DFT results

SiH(OH) insertion step at the H3Si–OH bond by ωB97M-V (Psi4) → complex binding energy 33.79 kJ/mol
SiH(SiH3) insertion step at the H3Si–OSiH3 bond by CCSD(T) at the basis limit → complex binding energy 57.52 kJ/mol, barrier to insertion -29.86 kJ/mol, ΔE_rxn -214.72 kJ/mol
SiF(OH) insertion step at the H3Si–OH bond by ωB97M-V (PySCF) → complex binding energy 21.86 kJ/mol
SiH2 insertion step at the H3Si–OH bond by CCSD(T) at the basis limit → complex binding energy 58.63 kJ/mol, barrier to insertion -28.52 kJ/mol, ΔE_rxn -215.49 kJ/mol
SiH2 insertion step at the FH2Si–OH bond by CCSD(T) at the basis limit → complex binding energy 52.39 kJ/mol, barrier to insertion -34.20 kJ/mol, ΔE_rxn -175.99 kJ/mol
GeHF insertion step at the H3Si–NH2 bond by CCSD(T) at the basis limit → complex binding energy 72.75 kJ/mol, barrier to insertion 39.15 kJ/mol, ΔE_rxn -85.71 kJ/mol
insertion reaction of Al(SiH3) with the H3Si-Br bond by MP2 (Psi4) → complex binding energy 20.16 kJ/mol
CF(OH) insertion step at the H3Si–NH2 bond by CCSD(T) at the basis limit → complex binding energy -60.18 kJ/mol, barrier to insertion 53.81 kJ/mol, ΔE_rxn -122.45 kJ/mol
insertion reaction of AlCl with the H3SiH2Si-Br bond by CCSD(T) at the basis limit → complex binding energy 14.95 kJ/mol, barrier to insertion 51.89 kJ/mol, ΔE_rxn -147.55 kJ/mol
the insertion of SiHF into H3Si-OH by CCSD(T) at the basis limit → complex binding energy 48.47 kJ/mol, barrier to insertion -15.79 kJ/mol, ΔE_rxn -208.81 kJ/mol
AlH insertion step at the H3Si–SH bond by MP2 (Psi4, basis: jun-cc-pV(Q+d)Z) → complex binding energy 34.19 kJ/mol
AlH insertion step at the H3CH2Si–OCH3 bond by CCSD(T) at the basis limit → complex binding energy 49.46 kJ/mol, barrier to insertion 1.63 kJ/mol, ΔE_rxn -149.66 kJ/mol
the insertion of SnF2 into H3Si-F by CCSD(T) (PySCF, basis: cc-pV(T+d)Z) → complex binding energy 35.29 kJ/mol
SnHF insertion step at the H3Si–PH2 bond by CCSD(T) at the basis limit → complex binding energy 59.52 kJ/mol, barrier to insertion 90.73 kJ/mol, ΔE_rxn -70.98 kJ/mol
insertion reaction of CH(NH2) with the FH2Si-Cl bond by CCSD(T) at the basis limit → complex binding energy 3.47 kJ/mol, barrier to insertion -45.08 kJ/mol, ΔE_rxn -112.79 kJ/mol
GaF insertion step at the H3Ge–PH2 bond by CCSD(T) at the basis limit → complex binding energy 14.33 kJ/mol, barrier to insertion 147.89 kJ/mol, ΔE_rxn -35.09 kJ/mol
Al(CH3) insertion step at the H3Ge–OH bond by CCSD(T) at the basis limit → complex binding energy 44.83 kJ/mol, barrier to insertion -25.37 kJ/mol, ΔE_rxn -259.84 kJ/mol
insertion reaction of SnHF with the H3Si-F bond by CCSD(T) (PySCF, basis: cc-pV(T+d)Z) → complex binding energy 34.19 kJ/mol
AlCl insertion step at the H3Ge–OH bond by ωB97M-V (PySCF) → complex binding energy 50.87 kJ/mol